{"compound": "CdHg₂Zn₃Se₆", "space_group": "Cm", "system": "aluminum dopant on a zinc site (AlZn) (site 2 of 2), 11.1% Al substitution", "method": "GGA-PBE", "lattice parameter along the a axis [Å]": 7.350, "b-axis length [Å]": 12.72, "cell parameter along the c axis [Å]": 7.407, "average bond length at the dopant site (4 nearest neighbors) [Å]": 2.479, "lattice volume change on a per-atom basis [%]": 1.224}
{"compound": "ordered Mg₀.₅Zn₀.₅Br₂", "space_group": "C2/m", "system": "sheet, 2 ML", "method": "HSE06@PBE", "calculated direct gap E_g,dir [eV]": 4.749}
{"compound": "MgGeAs2", "space_group": "I-42d", "system": "(110) surface, 8.4 Å film", "method": "HSE", "calculated band gap E_g [eV]": 1.5}
{"compound": "BaMg2Pb2", "space_group": "P4/nmm", "system": "(100) surface, 4.9 Å film", "method": "SevenNet-0 (machine-learned potential)", "surface energy γ [J/m²]": 0.4}